| crystal | system | theory | distance between the chlorine solute and its closest rhodium neighbor [angstrom] | atoms-in-molecules (AIM) charge of the Cl solute atom [e] | chlorine solute atomic volume from Voronoi analysis [Å³] |
|---|---|---|---|---|---|
| Cl solute at the Σ9(221)[1-10] STGB in fcc Rh | solute at its minimum-energy site, area per solute 0.87 nm² | r2SCAN | 2.34 | -0.41 | 15.8 |